amorphous Ga-Zn oxide (Ga:Zn = 1:1), Ga atom (bonded to 4 O at 1.82 to 1.91 Å) (the lower in coupling of 2 such), defect-free, quenched sample 3 / r2SCAN meta-GGA (remark: such values missed their lab check; a learned potential made the glass) / nuclear quadrupole coupling constant C_Q of ⁷¹Ga: 16.2 MHz / EFG tensor asymmetry: 0.41
the second transition state in the aqueous cleavage of the Si-N bond of Si(NHSiH3)2(OH)-NHSiH3 (a cluster model of silicon nitride) by H2O2 (keeping its O-O bond), 3 further explicit waters, etchant at 1 mol/L, associative path; at this point: Si-N breaks / ωB97M-V/SMD//B3LYP-D4 / Si(central)–N(leaving) Wiberg index: 0.18 / intrinsic atomic orbital (IAO) charge on the Si center: 1.78 e / leaving N atom charge (IAO): -0.98 e
β-gallium oxide, N_O–Li_Ga complex, charge +1, spin 1, on the Ga site with 4 O at a mean 1.84 Å and the O site with 3 Ga at a mean 1.91 Å, about C1 symmetry, nucleus: O with 3 Ga at 1.84 to 1.92 Å, 2.61 Å from the atom with the most spin / r²SCAN on HSE06 geometries / electric quadrupole interaction constant eQV_zz/h of O-17: 6.95 MHz / site spin magnetisation (Voronoi-cell integration): 0.029 electrons
hydroxylated anatase TiO2(001), with 4.7 terminal OH per nm², O atom (bonded to H and C, and to Ti of the surface) of intact adsorbed EtOH, coverage 0.78 per nm² / HSE06 ΔSCF on r²SCAN+rVV10 geometries (remark: the real surface's full reconstruction is left out) / EB(O 1s) (adsorbate-free surface E_vac = 0, calibrated to one experimental line): 539.27 eV / O 1s chemical shift referenced to the substrate's own O 1s line: 3.51 eV
regular O atom (as a self-trapping site) near the interface of amorphous HfO2 on amorphous InGaZn4O7, 2.3 Å into the amorphous InGaZn4O7 from interface 1, at a site bonded to 1 Ga + 1 In + 1 Zn, Fermi level at the VBM of amorphous InGaZn4O7 / r2SCAN meta-GGA (remark: one site in one model; not checked against measurements) / formation energy relative to the as-built neutral site at charge 0: 0.00 eV
Co segregated to a substitutional site at the Σ5 (310)[001] STGB in fcc Cu, one Co atom per 0.20 nm² of GB area, tension normal to the GB at 0 K, lateral lattice parameters fixed, 40-site bicrystal, minimum width 3.6 Å, GB spacing 12 Å / GGA-PBEsol (remark: not checked against measurements; usually a few % past an instability) / theoretical tensile strength from the maximum of the normal stress–strain curve: 20.6 GPa
Y2Si2O7 in non-crystalline form, one He atom, at one cell's bottleneck, in a ring of 2 Y, 2 Si and 4 O atoms, centred 1.67 Å from the nearest atom of the undisturbed glass, closest contact He to O 2.11 Å, at the transition state / r²SCAN+rVV10 (remark: a learned potential made the glass) / maximum guest harmonic frequency in the frozen-host approximation: 770 1/cm / 2nd highest harmonic vibrational wavenumber of the guest in the rigid glass: 510 1/cm
cyclo[CH(SiI)CHCHCHCH]* on Si-terminated HfSi(210) (b < c < a setting) / optB88-vdW//rev-vdW-DF2 (remark: the same calculation in rev-vdW-DF2 missed its lab check; some starts fell apart, so it may be short-lived) / energy of formation from HI(g), SiH4(g), CH4(g) and H2(g): 3.14 eV
clean (-111) face of HfO2 in the monoclinic phase, Co atom (bonded to 7 C, and to Hf of the surface) of intact adsorbed CoCp(CO)2, surface concentration Γ = 0.76 nm⁻² / PBEsol ΔSCF on r²SCAN+rVV10 geometries (remark: its lab check passed, but had no case like this; its calibration, in a metal, may not carry over; less sure for a transition metal in a compound) / EB(Co 2p3/2) (adsorbate-free surface E_vac = 0, calibrated to one experimental line): 785.24 eV
c-indium oxide, Os_In defect, at the In site with 6 O neighbors (average distance 2.18 Å), spin moment 3 μB in the +2 charge state and 2 μB in the +1 charge state / DD-r²SCAN (remark: the host also self-traps holes; such barriers missed their lab check, and real ones can be far lower) / classical hole trapping barrier from configuration-coordinate potential energy curves, defect charge +1 before capture: 1.04 eV / activation barrier for capture of a hole at charge +1, Marcus model: 1.01 eV
amorphous ternary oxide containing indium and zinc in a mole ratio of 2 to 1, O atom (bonded to 3 In and 1 Zn at 2.09 to 2.20 Å), defect-free, melt-quenched sample 3 / HSE06 on r²SCAN geometries (remark: such values missed their lab check; a learned potential made the glass) / nuclear quadrupole coupling constant C_Q of ¹⁷O: 3.51 MHz
a-InGaZnO (In:Ga:Zn = 10:1:1), In atom (bonded to 6 O at 2.11 to 2.26 Å), defect-free, melt-quenched sample 7 / HSE06 on r²SCAN geometries (remark: such values missed their lab check, which had only other elements; a learned potential made the glass) / C_Q(¹¹⁵In): -103 MHz
ruthenocene adsorbed on clean InAs(110), associative (non-dissociative) adsorption at 0.64 nm⁻² / r²SCAN+rVV10 / net QTAIM charge of the adsorbate: 0.01 e / ΔE_vac on adsorption: -0.52 eV
adsorbed CH3CH2OH on Ru(0001) bearing 2.9 preadsorbed trimethylenemethane (tmm) units per nm², 1.02 nm² cell, tmm: trimethylenemethane / RPBE//rev-vdW-DF2 (remark: the same calculation in rev-vdW-DF2 missed its lab check on clean surfaces) / E_ads (negative if bound): 0.09 eV
Hf-O bond breaking in the cluster Hf(OH)3-OY(OH)2(H2O), modelling doped or mixed HfO2, by HF2⁻ in aqueous solution, 3 additional explicit H₂O, etchant at 1 mol L⁻¹, path starting with binding of the new group at the metal center / ωB97M-V/SMD//B3LYP-D4 (remark: this method missed its lab check; the change with temperature is unreliable; the metal has fewer neighbors than in many solids, so may react far more easily than its film; the metal may hold too few waters; ωB97M-V's barriers on metals are below measured ones; forms with a further bridge, which can be much lower, were left out) / ΔG‡ at 80 °C (maximum rise in G from the reactants or any prior minimum): 70.9 kJ/mol / lg(k/s⁻¹) per bond from Eyring theory at 80 °C and c(etchant) = 1 mol/L: 2.4
α-cristobalite SiO2(101) with 4.9 NH2 per nm², etch step (*O)3Si(NH2) + HF(g) → (*O)2SiF(NH2) + *OH (HF breaking the Si-O back bond, with a neighbouring group of the surface as the proton's relay), 1.63 nm² cell / r²SCAN+rVV10 (remark: the surface is metastable, as it has a lower form) / slab HOMO energy vs. vacuum before the reaction step: -5.93 eV / lowest unoccupied level of the slab relative to the vacuum level before reaction: -0.50 eV / out-of-plane dipole change per cell with the reaction products still adsorbed (relative to the surface before reaction, positive outwards): -0.20 e Å